DFT results

According to RS-DDH, K2HTiF7 (P21/m) has a calculated largest Eg near the Fermi energy of 10.55 eV and a calculated electronic gap between occupied and empty levels of 10.55 eV.
According to HSE06, Ru substituting for Fe in ScFe4P2 (P42/mnm) (1 in 16) (remark: doubtful: it includes the strain energy of another functional's geometry) has a substitutional energy of 0.00 eV.